Ag₂PdO₃ (space group Cm), temperature: 300; r²SCAN; lattice thermal conductivity along c at 300 K by the Boltzmann equation in r2SCAN: 3.87 W/(m K)
CuSbTeSe (space group P21/m); r2SCAN with independent particles and HSE06's gap, at long wavelengths; long-wave birefringence by independent particles: 0.604; long-wave refractive index by independent particles: 3.85
Lu₂Hf₅N₈ (space group I4/mmm); r2SCAN, from the optical spectrum; plasma energy of the free electrons: 5.04 eV
NiGe2 (space group Fm-3m), (111) surface, no spin; r²SCAN; surface energy: 0.80 J/m²